TiNi₄Rh (P6/mmm); r2SCAN + spin-orbit coupling; magnetic anisotropy constant 0.32 MJ/m³; magnetic anisotropy energy 0.035 meV per magnetic atom; magnetic anisotropy field 3.2 T; magnetic hardness parameter 2.52; bound on the energy product 12 kJ/m³